Q: What does MACE-MPA-0 (machine-learned potential) give for VZrCN (R-3m)?
A: The formation energy is -0.9 eV/atom.

Task: estimate the DFT (LDA) result for a sheet of TiSbSe$_4$ (C2/m, monoclinic) (1-layer).
Answer: formation energy -0.6 eV/atom